DFT results

Within DFT (PBE), La1 Na1 O6 Ta2 in P4/mmm (+2% biaxial strain in the (110) plane, other dimensions held) is found to have an average DOS within approximately ±0.2 eV of the Fermi level of 0.276 states/eV per atom.
Within DFT (PBE), Bi1 Fe2 O6 Ti1 in R3 (+2.25% shear strain between [11-20] and [0001]) (remark: not the ground state) is found to have a magnetic moment of 0.90 μ_B/atom.